{"formula": "La5YAs6", "sg": "C2/m", "case": "(010) surface, 19.3 Å film", "xc": "HSE06", "density of states within about 0.2 eV of the Fermi energy [states/eV per atom]": 0.080}
{"formula": "Mn3WO6", "sg": "R-3", "case": "neutral Mn vacancy, 40-atom cell", "xc": "r²SCAN", "remark": "not the ground state", "average outward movement of the atoms coordinating the defect site [angstrom]": 0.193, "largest displacement of a host atom [angstrom]": 0.433}